Simulation summary

crystal	symmetry	case	theory	remark	surface energy [J m⁻²]
(2 1 0) LaLuO3 surface	Pnma	-	DFT (r2SCAN)	-	1.39
Zn2AsI	I-42d	(102) surface	DFT (r2SCAN)	-	0.40
(1 1 0) Ag2HgGeTeS3 surface	Cm	-	DFT (r2SCAN)	-	0.27
(0 0 1) tetragonal LaOF surface	-	-	DFT (r2SCAN)	-	0.87
Ca5GeSi2	I4/mcm	(103) surface	DFT (PBEsol)	-	0.91
(0 2 1) alpha-Fe6Ga5 surface	-	-	DFT (r2SCAN)	-	1.75
Ba3GeO4	Pmn21	(310) surface	DFT (r2SCAN)	perhaps lowered by a distortion	0.41
(11-21) LaMn2Ni3 surface	P6/mmm	-	DFT (r2SCAN)	-	1.58
(02-21) PrGaO3 surface	R-3c	-	DFT (r2SCAN)	-	1.40
Ti5N2	C2/c	(100) surface	DFT (r2SCAN)	-	2.35
DyPt8P2	C2/m	(111) surface	DFT (r2SCAN)	-	1.51
(21-31) Y6TeO12 surface	R-3	-	DFT (r2SCAN)	-	1.18
(0 0 1) SrSc2F8 surface	C2/m	-	DFT (r2SCAN)	-	0.57
(0 2 1) monazite-type BiPO4 surface	P21/c	-	DFT (r2SCAN)	perhaps lowered by a distortion	0.56
BaSr3Ti4O12	I4mm	(211) surface	DFT (r2SCAN)	-	1.16
(1 0 0) Li4MgPd6Ag4Si16 surface	F-43m	-	DFT (r2SCAN)	-	0.96
(10-17) Cs4ZnP2 surface	R-3m	-	r2SCAN+U	-	0.22
Tl2CdSnTe4	I-42m	(100) surface	DFT (r2SCAN)	-	0.18
(11-20) Rb3Se2S surface	P-62m	-	r2SCAN+rVV10	-	0.29
(0 0 1) ordered SnTe0.5Se0.5 surface	Pm	-	r2SCAN+rVV10	-	0.30
(11-21) Rb2Te2 surface	P-62m	-	r2SCAN+D3	-	0.29
(2 1 1) Ir3Cu surface	Pm-3m	-	DFT (r2SCAN)	-	2.35
Mn8Co	I4/mmm	(100) surface	DFT (r2SCAN)	-	1.56
SrPd2Sn4	Cmcm	(100) surface	r2SCAN+rVV10	-	0.99